DFT results

MoPt15B16 in Cm | r2SCAN | bulk modulus 206 GPa
Cd3ZnS4 in I-42m | r2SCAN+rVV10 | bulk modulus 67 GPa
Hf3BSe3 in P21/m | r2SCAN | bulk modulus 79 GPa
Ba4Bi2O in I4/mmm | r2SCAN | bulk modulus 35 GPa